First-principles data

crystal  symmetry  system  method  remark  result  observed
Pt2Hf3Mg  P4/mmm, no. 123  -  MS2  -  D(E) averaged from about 0.2 eV below to about 0.2 eV above EF 0.772 states/eV per atom  -
P4Ta2O11  P-1, no. 2  -  HSE12s  -  calculated Eg^dir 3.379 eV  -
TiO2  Ama2, no. 40  using the GeO2 cell parameters  PBEsol  doubtful  me* 2.27 m_0  unstrained TiO2 (anatase, I41/amd): electron mass = 1 m_e (smallest effective mass, slightly oxygen-deficient)
GaMn2Ta  P4/mmm, no. 123  +3.6% equibiaxial strain in (001), other strain components zero  LDA  -  D(E) averaged from about 0.2 eV below to about 0.2 eV above EF 0.770 states/eV per atom; Fermi-surface average of vF 2.170 10⁵ m/s; spin polarization near EF -74.74 %; maximum local spin moment 1.083 Bohr magnetons; MAE (positive for easy axis) 0.257 meV atom⁻¹; K_MCA (> 0 for an easy axis) 3.024 MJ/m³  -
AlZn2Y4  R-3m, no. 166  -  MACE-MPA-0 (machine-learned potential)  without LO-TO splitting  highest optical phonon frequency at Γ 215 cm⁻¹  -
ordered W0.25Mo0.75Se2  P-6m2, no. 187  -  LDA  -  V/N 19.4 Å³/atom  -
Sc4InC2Pb  P-6m2, no. 187  -  PET-OMAD-S (machine-learned potential)  -  bulk elastic modulus 78 GPa  -
TlOsI6  R-3m, no. 166  -  PBEsol  -  density 5.372 g/cm3; avg. NN distance rNN 2.716 Å; unit cell dimension a 12.70 Å; cell parameter along the c axis 7.674 Å; mean radius of the first coordination shell around the iodine site 2.661 Å  -
Zr3S4Te2  P3m1, no. 156  under an applied pressure of 6 GPa  LDA  -  D(E) averaged from about 0.2 eV below to about 0.2 eV above EF 0.286 states/eV per atom  -
Bi4Pt4Zr2Hf  Fmm2, no. 42  -  PBEsol  -  V/N 24.1 Å³/atom  -
A15 V3Sn  Pm-3n  -1.5% biaxial strain in the (111) plane, other dimensions held  PBEsol  -  calculated band gap 0.00 eV  unstrained V3Sn (A15, Pm-3n): band gap = 0 eV (a metal, no gap)
Cu2Co5Ru  P-6m2, no. 187  applied [11-20]–[0001] shear of +1.12%  r2SCAN  -  D(E) averaged from about 0.2 eV below to about 0.2 eV above EF 0.847 states/eV per atom; spin polarization near EF -51.96 %; maximum local spin moment 1.856 Bohr magnetons  -